First-principles data

[r²SCAN] LaMoO5 [P2_1/c]: ΔHf = -2.63 eV per atom
[HSE06 + SOC] M'-lutetium orthotantalate [P2/c], negative charge carriers (e⁻): S (600 K, doping 1e+18 cm⁻³) = -744 μV K⁻¹, S (600 K, doping 1e+19 cm⁻³) = -546 μV K⁻¹, S (600 K, doping 1e+20 cm⁻³) = -349 μV K⁻¹, S (600 K, doping 1e+21 cm⁻³) = -164 μV K⁻¹
[r2SCAN and r2SCAN+rVV10] CaAg2Te2 [P-3m1]: highest polar longitudinal optical phonon frequency = 211 cm⁻¹
[r²SCAN] RbBeF3 [P2_12_12_1]: F_vib including zero-point energy at 50 K = 61 meV/atom, F_vib including zero-point energy at 100 K = 57 meV/atom, F_vib including zero-point energy at 200 K = 41 meV/atom, F_vib including zero-point energy at 298 K = 16 meV/atom, F_vib including zero-point energy at 600 K = -96 meV/atom, F_vib including zero-point energy at 1000 K = -299 meV/atom
[r²SCAN] wolframite-type scandium orthotantalate [P2/c]: F_vib including zero-point energy at 50 K = 71 meV/atom, F_vib including zero-point energy at 100 K = 69 meV/atom, F_vib including zero-point energy at 200 K = 62 meV/atom, F_vib including zero-point energy at 298 K = 47 meV/atom, F_vib including zero-point energy at 600 K = -34 meV/atom, F_vib including zero-point energy at 1000 K = -195 meV/atom
[r²SCAN] K2NiF4-type dicalcium germanate [I4/mmm] (remark: has imaginary modes): frequency of the most unstable phonon mode = -109 cm⁻¹, max. phonon frequency = 859 cm⁻¹, highest longitudinal-optic mode frequency at the Brillouin zone centre = 808 cm⁻¹
[r²SCAN] LaAuOSe [Cmme]: E above hull = 0.0 meV/atom, E_coh = 5.35 eV per atom, density = 8.61 g/cc, formation energy per atom including spin-orbit coupling = -2.162 eV per atom
[r2SCAN+rVV10] ScSbTe3 [Pnma], temp. 300 K: median MFP of heat-carrying phonons = 13 nm, median speed of heat-carrying phonons = 1.3 km s⁻¹, median τ of heat-carrying phonons = 11 ps